{"formula": "NiReTa4C4", "sg": "P4/nmm, #129", "xc": "r²SCAN", "volumetric mass density [g/cc]": 14.72, "E_coh per atom [eV per atom]": 7.96, "total DOS at the Fermi energy [per eV per atom]": 0.33}